DFT results

MS-PBEl gives ordered CaAl3.5Ga0.5 (space group C222) (remark: doubtful: it includes the strain energy of another functional's geometry) an energy relative to the composition-weighted average of CaAl4 and CaGa4 in their I4/mmm forms of 8.921 meV atom⁻¹.